First-principles data

At the BEEF-vdW level, monoclinic In2BiSbS4 (No. 10) (remark: doubtful: it includes the strain energy of another functional's geometry) shows an energy of mixing from InBiS2 and InSbS2 in the R-3m structure of -0.714 meV/atom.